Compound & Symmetry & Theory & Bulk modulus [GPa] \\
\hline
Y$_2$Be$_2$[B$_2$O$_6$(OH)](OH)$_3$ & P2$_1$ & r2SCAN meta-GGA & 151 \\